Calculated properties

Ga4AlPSb4 [Imm2]
functional: optPBE-vdW
remark: doubtful: it includes the strain energy of another functional's geometry
formation energy: -0.19 eV per atom

Y3Ag2Ga [C2/m]
functional: r²SCAN
lattice constant a: 8.838 Å
lattice constant b: 5.111 Å
lattice constant c: 6.257 Å
density: 6.488 g/cm³
mean distance to the nearest neighbour: 3.118 Å
mean distance from Ga to its 14 nearest neighbours: 3.336 Å